DFT results

| Crystal | Space group | Case | expt. | Theory | Remark | Result |
|---|---|---|---|---|---|---|
| ScInN2 | P4/nmm | +1.5% biaxial strain in the (001) plane | - | PBEsol on HSE06 bands + spin-orbit coupling | doubtful | μ_n (directional avg., T = 300 K) 173.3 cm²/(V s); mean μ_e in the strained plane at 300 K 260.0 cm²/(V s) |
| TaNO | I4₁md | -1.5% equibiaxial strain in (001) | - | PBEsol on HSE06 bands + spin-orbit coupling | - | μ_n (directional avg., T = 300 K) 155.6 cm²/(V s); mean μ_e in the strained plane at 300 K 210.2 cm²/(V s); μ_e at 300 K (⊥ strained plane) 46.43 cm²/(V s); hole mobility at 300 K averaged over x, y and z 85.43 cm²/(V s); mean μ_p within the strained plane at T = 300 K 101.9 cm²/(V s); 300 K hole mobility in the direction normal to the strained plane 52.45 cm²/(V s) |
| rock-salt cadmium sulphide | Fm3̄m | - | CdS (P63mc): electron mobility 300 cm²/(V s) (298 K) | PBEsol on HSE06 bands + spin-orbit coupling | doubtful | μ_n (directional avg., T = 300 K) 194.8 cm²/(V s); electron mobility along the stress direction at 300 K 194.8 cm²/(V s); electron mobility μ_e at 300 K averaged over directions normal to the stress axis 194.8 cm²/(V s) |
| 1T-hafnium disulphide | P3̄m1 | +2% uniaxial strain parallel to [11̄00] | - | PBEsol on HSE06 bands + spin-orbit coupling | - | μ_n (directional avg., T = 300 K) 27.34 cm²/(V s); electron mobility along the stress direction at 300 K 19.33 cm²/(V s); electron mobility μ_e at 300 K averaged over directions normal to the stress axis 31.35 cm²/(V s); hole mobility at 300 K averaged over x, y and z 20.91 cm²/(V s); hole mobility parallel to the applied stress at 300 K 8.954 cm²/(V s); 300 K mobility of holes averaged over directions perpendicular to the stress 26.89 cm²/(V s) |